Simulation summary

When a C atom (in C7H18NSi, which has no bond to the surface; bonded to 3 H and Si; C-Si 1.85 Å; one of 2 alike) of reacted trimethyl(pyrrolidino)silane (turned into C7H18NSi (with H from the slab, with no bond to the surface)) on hydroxylated anatase TiO2(001), with 4.7 terminal OH per nm² (coverage 0.78 per nm²) is calculated with HSE06 ΔSCF on r2SCAN+rVV10 geometries (remark: its lab check passed, but had no case like this; the real surface's full reconstruction is left out; other products may be lower), the core-level C 1s binding energy (from the vacuum level of the adsorbate-free surface, calibrated to one measured line) is 290.41 eV.
We ran HSE06 ΔSCF on r2SCAN+rVV10 geometries on a C atom (in C8H13Pt; bonded to 3 H and Pt; one of 2 alike) of reacted Pt(MeCp)Me3 (split into C8H13Pt (on Ge) and CH3 (on Ge)) on bare Ge(100) in the p(2×2) buckled-dimer reconstruction (θ = 0.78 nm⁻²) (remark: its lab check passed, but had no case like this; other products may be lower) and found that its core-level C 1s binding energy (from the vacuum level of the adsorbate-free surface, calibrated to one measured line) is 288.66 eV.
We ran PBEsol ΔSCF on r2SCAN+rVV10 geometries on a C atom (in C6H6N; bonded to 2 C and N) of reacted aniline (split into C7H9N (with CH3 from the slab, with no bond to the surface) and H (on O)) on (101)-oriented α-cristobalite SiO2 with 4.9 × 10¹⁴ surface OCH3 groups/cm² (θ = 0.61 nm⁻²) (remark: its lab check passed, but had no case like this; other products may be lower) and found that its core-level C 1s binding energy (from the vacuum level of the adsorbate-free surface, calibrated to one measured line) is 290.36 eV.
When a C atom (bonded to H, 2 C and Pt, and to Mo of the surface) of intact adsorbed Pt(MeCp)Me3 on pristine Mo(110) (θ = 0.89 nm⁻²) is calculated with RPBE ΔSCF on r2SCAN+rVV10 geometries (remark: its lab check passed, but had no case like this; partly dissociated, with a bond stretched by over 18%), the core-level C 1s binding energy (from the Fermi level, calibrated to one measured line) is 284.35 eV.